Calculated properties

Cs3Bi5Cu2S10 [Pnnm, orthorhombic]
functional: r²SCAN+rVV10
bulk modulus K: 35 GPa